Calculated properties

DFT-HSE06 gives the lanthanum gold oxide LaAuO2 in Pnnm, no. 58 (+0.5% biaxial strain in the (010) plane) a maximum distance from Au to its first-shell neighbors of 2.000 Å and a (010) out-of-plane strain of -0.330 %.

DFT (LDA) gives Zr2Ag2Mg3Sn intermetallic in Fmmm, no. 69 (remark: doubtful: it includes the strain energy of another functional's geometry) an E_f of -0.18 eV per atom.

DFT-r2SCAN predicts that the scandium platinum germanide Sc2Pt2Ge3 in Cmcm, no. 63 has a mean atomic volume of 17.6 Å^3/atom.

DFT-r2SCAN gives BaAl4 intermetallic in I4/mmm, no. 139 (+0.75% biaxial strain in the (001) plane) a computed band-gap energy of 0.00 eV.

DFT-PBEsol gives ZrSn3S7Se in R3m, no. 160 a mean atomic volume of 23.5 Å^3/atom.

r2SCAN+D3(BJ) predicts that GaAl3NAs3 in P3m1, no. 156 has a computed band-gap energy of 0.00 eV.

AM05 predicts that powellite (CaMoO4) has an electron effective mass of 2.59 m0.

DFT-r2SCAN gives Ta2W3Co4 intermetallic in P-3m1, no. 164 (on the lattice of Ta2W3Mo4) a near-Fermi-level density of states (DOS, window half-width ≈ 0.2 eV) of 0.546 states/eV per atom, a degree of spin polarisation around EF of 20.02 % and a maximum local spin moment of 1.949 μB.